Calculated properties

We ran r²SCAN on W occupying Si sites at the (211) twin boundary of C11b WSi2 (substituting on the most compressed Si site, one antisite atom per 0.85 nm²) (remark: not checked against measurements) and found that its impurity segregation energy with respect to a substitutional lattice site in bulk WSi2 (negative if bound) is -1.95 eV.